First-principles data

Sc3CoRu2Sn3 (space group P-62m); DFT (r2SCAN); nearest-neighbour Co–Sn distance: 2.62 Å; nearest-neighbour Ru–Sn distance: 2.76 Å; nearest-neighbour Sc–Ru distance: 2.85 Å
CsLi2BiI6 (space group R-3); r2SCAN+rVV10; nearest-neighbour Li–I distance: 2.98 Å; nearest-neighbour Bi–I distance: 3.08 Å; nearest-neighbour Cs–I distance: 3.81 Å
FrNa2PS4 (space group I-42m); r2SCAN+rVV10; nearest-neighbour P–S distance: 2.05 Å; nearest-neighbour Na–S distance: 2.83 Å; nearest-neighbour Fr–S distance: 3.51 Å
Ba11InSb9 (space group Iba2); r2SCAN+rVV10; shortest Sb–Sb bond length: 2.85 Å; nearest-neighbour In–Sb distance: 2.97 Å; nearest-neighbour Ba–Sb distance: 3.32 Å
ordered ZrAs0.5P0.5 (space group P63/mmc); DFT (r2SCAN); nearest-neighbour Zr–P distance: 2.60 Å; nearest-neighbour Zr–As distance: 2.79 Å
Zr3Ir2AuAl3 (space group P-62m); DFT (r2SCAN); nearest-neighbour Au–Al distance: 2.63 Å; nearest-neighbour Ir–Al distance: 2.68 Å; nearest-neighbour Zr–Ir distance: 2.82 Å
CsK2Mn(PO4)2 (space group C2/m); r2SCAN+U; nearest-neighbour P–O distance: 1.52 Å; nearest-neighbour Mn–O distance: 1.94 Å; nearest-neighbour K–O distance: 2.76 Å; nearest-neighbour Cs–O distance: 3.07 Å
C12H16N6NiO2S2 (space group P-1); r2SCAN+rVV10; nearest-neighbour O–H distance: 0.98 Å; nearest-neighbour C–H distance: 1.08 Å; nearest-neighbour C–N distance: 1.17 Å; nearest-neighbour C–S distance: 1.63 Å; nearest-neighbour Ni–N distance: 2.01 Å
Bi4MgO8 (space group P-1); DFT (r2SCAN); nearest-neighbour Mg–O distance: 2.08 Å; nearest-neighbour Bi–O distance: 2.13 Å
Y2MnC2 (space group C2/m); DFT (r2SCAN); nearest-neighbour Mn–C distance: 1.91 Å; nearest-neighbour Y–C distance: 2.40 Å
Ca2RuZn2 (space group Immm); DFT (r2SCAN); nearest-neighbour Ru–Zn distance: 2.50 Å; nearest-neighbour Ca–Zn distance: 3.06 Å
Zr4SiTe2 (space group I4/mcm); DFT (r2SCAN); shortest Si–Si bond length: 2.61 Å; nearest-neighbour Zr–Si distance: 2.73 Å; nearest-neighbour Zr–Te distance: 3.02 Å
WRu2Ir (space group Ama2); DFT (r2SCAN); nearest-neighbour Ru–Ir distance: 2.69 Å; shortest Ru–Ru bond length: 2.69 Å; nearest-neighbour W–Ru distance: 2.69 Å
MgPd7As2Te2 (space group I4/mmm); DFT (r2SCAN); nearest-neighbour Pd–As distance: 2.44 Å; nearest-neighbour Pd–Te distance: 2.70 Å; nearest-neighbour Mg–Pd distance: 2.79 Å
LuNpO4 (space group R-3m); DFT (r2SCAN); nearest-neighbour Np–O distance: 2.12 Å; nearest-neighbour Lu–O distance: 2.28 Å
KNa2TlF6 (space group R3); DFT (r2SCAN); nearest-neighbour Tl–F distance: 2.17 Å; nearest-neighbour Na–F distance: 2.22 Å; nearest-neighbour K–F distance: 2.55 Å